Computed values

Formula  Symmetry  Case  Functional  Remark  Fermi contact term for ⁶⁹Ga [MHz]  ⁶⁹Ga anisotropic hyperfine parameter b (A∥ = a + 2b) [MHz]
wurtzite GaN  #186  Tc at the Ga position, charge +2, spin 1, about C3v symmetry, nucleus: Ga with 4 N at 1.92 to 2.04 Å, 3.21 Å from the atom with the most spin, mean of 3 alike  DD-PBE0 on HSE06 geometries  the isotropic part lacks core polarization  33.9  3.48
β-Ga2O3  -  Fe at the Ga position next to In at the Ga position, charge 0, spin 5/2, on the Ga site with 6 O at a mean 2.00 Å and the Ga site with 6 O at a mean 2.00 Å, about C1 symmetry, nucleus: Ga with 4 O at 1.82 to 1.85 Å, 3.35 Å from the atom with the most spin  DD-PBE0 on HSE06 geometries  the isotropic part lacks core polarization  7.01  0.89